| formula | case | theory | remark | result |
|---|---|---|---|---|
| diamond(100)-(2×1) with each dimer atom capped by one H | etch step (*C)2(*CH)CH + H2O(g) → (*C)2(*CH)C(OH) + H2(g) (H2O replacing H), 1.01 nm² supercell | r2SCAN+rVV10 | - | change in zero-point energy from the adsorbed reactant to the transition state -0.29 eV; vibrational zero-point correction to the saddle-point energy relative to the infinitely separated reactants -0.27 eV; zero-point vibrational energy (ZPVE) correction to the pre-reaction adsorption energy 0.01 eV; ZPE contribution to the overall reaction energy (reactants and products both separated) -0.22 eV |
| hexacoordinate site on the (100) face of ScF3 | ligand transfer F* + Al(CH3)3 → CH3* + AlF(CH3)2, which hands CH3 to a top Sc atom (originally bonded to 6 F), surface unit cell of 1.62 nm² | r2SCAN+rVV10 | - | ZPVE correction to the activation barrier from the adsorbed state -0.03 eV; change in zero-point energy from the separated reactants to the transition state 0.10 eV; ΔZPE_ads (before reaction) 0.13 eV; zero-point contribution to the reaction energy with reactants and products both at infinite separation -0.03 eV |
| β-PbF2(111) | ligand transfer F* + SiHCl(CH3)2 → Cl* + SiHF(CH3)2, which hands Cl to a top Pb atom (originally bonded to 7 F), 1.35 nm² cell | r2SCAN+rVV10 | - | ZPVE correction to the activation barrier from the adsorbed state -0.01 eV; change in zero-point energy from the separated reactants to the transition state 0.03 eV; ΔZPE_ads (before reaction) 0.03 eV |
| hydroxylated bixbyite In2O3(111), with 3.4 bridging OH per nm² | reaction OH* + EtOH → OEt* + H2O (surface group's replacement), 1.78 nm² cell | r2SCAN+rVV10 | - | difference in zero-point energy between the transition state and the adsorbed state -0.01 eV; ZPE contribution to the saddle-point energy relative to the separated reactants 0.02 eV; zero-point vibrational energy (ZPVE) correction to the adsorption energy of the reactant before it reacts 0.04 eV; ΔE_ZPE of the overall reaction, from separated reactants to separated products -0.09 eV |
| mono-Cl-terminated Si(100)-(2×1) (one Cl bonded to each dimer atom) | etch step Cl(g) → Cl (on its neighbour Si), with none of the surface's bonds parted (the first reaction of Cl• near the Si-Si back bond of (*Si)2(*SiCl)SiCl; doped with As; As in place of a subsurface Si, two bonds from the site), surface unit cell of 1.18 nm² | r2SCAN+rVV10 | the etchant has already bound at the start; the saddle may be that of another motion | ZPVE correction to the energy barrier measured from the first point of the pathway -0.02 eV |
| Ge(100)-(2×1), with one H on each dimer atom | etch step (*Ge)2GeF2 + HF(g) + NH3(g) → (*Ge)GeF3 + *GeH + NH3(g) (HF breaking the Ge-Ge back bond, with NH3 as the proton's relay; once the site has reacted with 1 HF), 1.28 nm² cell | r2SCAN+rVV10 | - | change in zero-point energy from the adsorbed reactant to the transition state -0.09 eV; vibrational zero-point correction to the saddle-point energy relative to the infinitely separated reactants 0.05 eV; ZPE correction to the coadsorption energy of both molecules before reaction 0.14 eV; ZPE contribution to the overall reaction energy (reactants and products both separated) 0.01 eV |
| α-cristobalite SiO2(101) with 4.9 single silanols per nm² | reaction O-AlMe2* + Me2NNH2 → O-AlMe(NHNMe2)* + CH4 (co-reactant's ligand exchange; following O-H* + AlMe3 → O-AlMe2* + CH4; the grafted Al is bonded to one O and one OH of the surface), 1.63 nm² cell | r2SCAN+rVV10 | - | ZPE(TS) − ZPE(adsorbed reactants) -0.10 eV; ΔE_ZPE of the TS, referenced to infinitely separated reactants -0.07 eV |
| (0001)-oriented α-Al2O3 with a hydroxylated surface containing 15.3 bridged OH groups/nm² | etch step *Al + *OH + HF(g) + H2O(g) → *Al-F + H2O(g) + H2O(g) (HF turning OH into H2O, with H2O as the proton's relay), surface unit cell of 1.37 nm² | r2SCAN+rVV10 | - | ZPVE correction to the activation barrier from the adsorbed state -0.02 eV; change in zero-point energy from the separated reactants to the transition state 0.16 eV; ZPE correction to the coadsorption energy of the two reactant molecules before reaction 0.18 eV |
| a-HfO2 surface, OH coverage 6.7 nm⁻² | etch step *Hf + *OH + HF(g) + NH3(g) → *Hf-F + H2O(g) + NH3(g) (HF turning OH into H2O, with NH3 as the proton's relay), surface unit cell of 1.19 nm² | r2SCAN+rVV10 | one patch of a glass that a learned potential made; the saddle covers only a later part of the step | ZPVE correction to the energy barrier measured from the first point of the pathway -0.07 eV; change in zero-point energy from the separated reactants to the transition state 0.17 eV |
| θ-TaN(0001), with a full layer of NH in the places of the next N | reaction N-TaCl4* + NH2 → N-TaCl3(NH2)* + Cl (ligand's substitution by a radical; following N-H* + TaCl5 → N-TaCl4* + HCl; the grafted Ta is bonded to one N of the surface), 0.89 nm² cell | r2SCAN+rVV10 | its electronic state is in doubt | difference in zero-point energy between the transition state and the adsorbed state 0.01 eV; ZPE contribution to the saddle-point energy relative to the separated reactants 0.17 eV; zero-point vibrational energy (ZPVE) correction to the adsorption energy of the reactant before it reacts 0.16 eV; ΔE_ZPE of the overall reaction, from separated reactants to separated products 0.15 eV |
| otherwise H-covered 2×1 surface of 3C-SiC(001) | reaction SiH2(g) + CH3* → CH2(SiH3)* (insertion in a surface bond) at a surface Si atom, neighbouring Si capped by H, 1.52 nm² simulation cell | r2SCAN+rVV10 | - | difference in zero-point energy between the transition state and the adsorbed state -0.05 eV |
| otherwise H-covered InN(0001) | reaction H2(g) + C2H5* → H* + C2H6(g) (exchange with a surface group; the molecule's H atom bonds to the surface group's C atom, and the rest of the molecule stays on the surface) at a surface In atom, H on three top atoms in four, a neighbouring In bears H, 1.30 nm² cell | r2SCAN+rVV10 | - | difference in zero-point energy between the transition state and the adsorbed state 0.01 eV; ZPE contribution to the saddle-point energy relative to the separated reactants 0.08 eV; zero-point vibrational energy (ZPVE) correction to the adsorption energy of the reactant before it reacts 0.07 eV; ΔE_ZPE of the overall reaction, from separated reactants to separated products 0.17 eV |
| β-Si3N4(0001) with 6.0 F and 6.0 NH per nm² | ligand transfer F* + Hhfac → hfac* + HF, which hands hfac to a top Si atom (originally bonded to 3 N and 1 F), 1.50 nm² cell | r2SCAN+rVV10 | - | ZPVE correction to the activation barrier from the adsorbed state -0.07 eV; change in zero-point energy from the separated reactants to the transition state -0.07 eV; ΔZPE_ads (before reaction) 0.01 eV |
| LaF3(0001) | ligand transfer F* + BF2Cl → Cl* + BF3, which hands Cl to a top La atom (originally bonded to 9 F), 1.33 nm² cell | r2SCAN+rVV10 | - | ZPVE correction to the activation barrier from the adsorbed state 0.00 eV; change in zero-point energy from the separated reactants to the transition state 0.04 eV; ΔZPE_ads (before reaction) 0.04 eV; zero-point contribution to the reaction energy with reactants and products both at infinite separation 0.03 eV |
| fluorinated (111) facet of bixbyite Y2O3 carrying 3.1 F per square nanometre | ligand transfer F* + Al(CH3)3 → CH3* + AlF(CH3)2, which hands CH3 to a top Y atom (originally bonded to 3 O and 3 F), surface unit cell of 1.94 nm² | r2SCAN+rVV10 | the reagent may bind far more strongly at the surface's O; the saddle may be that of another motion | ZPVE correction to the activation barrier from the adsorbed state 0.00 eV |
| GaF3(01-12) at its sixfold site | ligand transfer F* + SiCl2(CH3)2 → Cl* + SiFCl(CH3)2, which hands Cl to a top Ga atom (originally bonded to 6 F), 2.01 nm² cell | r2SCAN+rVV10 | the saddle may be that of another motion | ZPVE correction to the activation barrier from the adsorbed state -0.02 eV; change in zero-point energy from the separated reactants to the transition state 0.02 eV |
| hydroxylated MgO(111), with 13.1 bridging OH per nm² | reaction O-H* + SiH3(NiPr2) → O-SiH3* + HNiPr2 (first ligand exchange), 0.91 nm² cell | r2SCAN+rVV10 | - | ZPE(TS) − ZPE(adsorbed reactants) -0.05 eV; ΔE_ZPE of the TS, referenced to infinitely separated reactants -0.04 eV; ΔZPE of adsorption prior to reaction 0.01 eV; zero-point contribution to the reaction energy, with reactants and products each at infinite separation 0.05 eV |
| Cl-terminated Si0.5Ge0.5(100)-(2×1) with one Cl per dimer atom | etch step Cl2(g) → Cl (held as an anion, near the surface but with no covalent bond to it) + Cl (on a further Ge and a further Si), with the surface's Ge-Si parted (the first reaction of Cl2 near the Si-Ge back bond of (*Ge)2(*GeCl)SiCl), near the site: one Ge that starts bonded to Si at 2.38, Ge at 2.44, Ge at 2.44 and Ge at 2.45 Å, 1.22 nm² cell | r2SCAN+rVV10 | one random arrangement of the alloy | change in zero-point energy from the adsorbed reactant to the transition state 0.00 eV; vibrational zero-point correction to the saddle-point energy relative to the infinitely separated reactants 0.01 eV; zero-point vibrational energy (ZPVE) correction to the pre-reaction adsorption energy 0.01 eV; zero-point term in the energy of reaction, referenced to the separated reactants 0.02 eV |
| hydroxylated β-Ga2O3(010), with 5.8 terminal OH and 5.8 bridging OH per nm² | reaction O-SnMe3* + H2O → O-SnMe2(OH)* + CH4 (co-reactant's ligand exchange; following O-H* + SnMe4 → O-SnMe3* + CH4; the grafted Sn is bonded to one O of the surface), 1.37 nm² cell | r2SCAN+rVV10 | - | difference in zero-point energy between the transition state and the adsorbed state -0.14 eV; ZPE contribution to the saddle-point energy relative to the separated reactants 0.00 eV; zero-point vibrational energy (ZPVE) correction to the adsorption energy of the reactant before it reacts 0.14 eV; ΔE_ZPE of the overall reaction, from separated reactants to separated products 0.07 eV |
| clean Nb(110) surface | etch step CF4(g) → CF (on 3 Nb) + 3 F (each on 3 Nb) (CF4 breaking its C-F bond), surface unit cell of 1.23 nm² | r2SCAN+rVV10 | - | ZPVE correction to the activation barrier from the adsorbed state -0.07 eV; change in zero-point energy from the separated reactants to the transition state -0.06 eV; ΔZPE_ads (before reaction) 0.01 eV; zero-point correction to ΔEr, infinitely separated reactants to product -0.16 eV |
| Ta(110) clean surface | reaction ZnEt* → Zn* + Et* (further dissociation; following ZnEt2 → ZnEt* + Et*; the grafted Zn is bonded to three Ta of the surface), surface cell area 1.23 nm² | r2SCAN+rVV10 | - | ΔZPE‡ -0.05 eV; ZPE correction to the reaction energy -0.14 eV |
| clean Ag(111) surface | etch step CH3F(g) → CH3 (on 2 Ag) + F (on 3 Ag) (CH3F breaking its C-F bond), surface unit cell of 1.15 nm² | r2SCAN+rVV10 | - | ZPVE correction to the activation barrier from the adsorbed state -0.15 eV; change in zero-point energy from the separated reactants to the transition state -0.13 eV; ΔZPE_ads (before reaction) 0.02 eV; zero-point correction to ΔEr, infinitely separated reactants to product -0.10 eV |
| bare GaN(10-10) | etch step CHF3(g) → CF2 (near the surface, with no covalent bond to it) + F (on 1 Ga) + H (on 1 N) (CHF3 breaking its C-F bond), 0.99 nm² cell | r2SCAN+rVV10 | other bonds change too | change in zero-point energy from the adsorbed reactant to the transition state -0.19 eV; vibrational zero-point correction to the saddle-point energy relative to the infinitely separated reactants -0.17 eV |
| amorphous Si2N2O with 1.7 NH2, 3.4 OH and 3.4 NH per nm² | etch step (*N)(*O)2SiF + HF(g) + NH3(g) → (*N)(*O)SiF2 + *OH + NH3(g) (HF breaking the Si-O back bond, with NH3 as the proton's relay), at the Si that starts bonded to F at 1.59, O at 1.62, O at 1.62 and N at 1.70 Å, whose 1.62 Å bond breaks, 1.18 nm² cell | r2SCAN+rVV10 | a proton is already shared or passed in the adsorbed state; one patch of a glass that a learned potential made; one site of one small amorphous model; the saddle covers only a later part of the step; the surface is metastable, as it has a lower form | change in zero-point energy from the adsorbed reactant to the transition state -0.02 eV |
| fluorinated wz-ZnO(10-10), 11.9 F nm⁻² | ligand transfer F* + MoO2Cl2 → Cl* + MoO2FCl, which hands Cl to a top Zn atom (originally bonded to 4 F and 1 O), surface unit cell of 1.34 nm² | r2SCAN+rVV10 | other bonds change too; the surface is metastable, as it has a lower form | ZPVE correction to the activation barrier from the adsorbed state -0.02 eV; change in zero-point energy from the separated reactants to the transition state 0.02 eV; ΔZPE_ads (before reaction) 0.04 eV; zero-point contribution to the reaction energy with reactants and products both at infinite separation 0.00 eV |
| clean monoclinic WO3(001) surface | etch step CCl4(g) → CCl3 (near the surface, with no covalent bond to it) + Cl (on 1 W), where the CCl3 is held as a cation (CCl4 breaking its C-Cl bond), surface unit cell of 1.08 nm² | r2SCAN+rVV10 | the saddle may be that of another motion | ZPVE correction to the activation barrier from the adsorbed state 0.00 eV; change in zero-point energy from the separated reactants to the transition state 0.02 eV |
| otherwise clean GaP(110) | reaction AsH2* → AsH* + H* (decomposition of an adsorbed fragment; the group's H moves to a surface P atom that is three or more bonds from its site, and its As atom bonds to a surface P atom that is three or more bonds from its site) at two bonded surface atoms (Ga-AsH2 and P-H), 1.25 nm² cell | r2SCAN+rVV10 | the saddle may be that of another motion | ΔZPE‡ -0.03 eV |
| H-covered AlN(0001) | reaction H* + H* → H2(g) (recombinative desorption) at two neighbouring top atoms (Al-H and Al-H), 3/4-monolayer H on the top-layer atoms, 1.00 nm² in-plane cell | r2SCAN+rVV10 | - | ΔZPE‡ -0.04 eV; zero-point correction to the reaction energy to the separated products -0.15 eV |